Computed values

In experiments on KCN (Fm-3m), the static permittivity is 6.15 (298 K, at 2 MHz). Within r²SCAN, KCN (Imm2) is found to have a static permittivity of 4.4. Th₃GeC (Cmcm) was studied in PBEsol, where its rise of pressure for each kelvin at fixed volume and 300 K by PBEsol equals 2.20 MPa/K and its absolute value of the change of pressure for each kelvin at fixed volume and 300 K by PBEsol equals 2.20 MPa/K.